Computed values

HfP₂S₆ (space group #43); r²SCAN+rVV10; calculated E_gap 2.58 eV
V₄MgO₅ (space group #139); r²SCAN; calculated E_gap 1.36 eV
lutetium oxyiodide (space group #129); G0W0 with spin-orbit coupling; calculated E_gap 5.02 eV
KCu3O4 (space group P4/mmm); r²SCANh; calculated E_gap 1.69 eV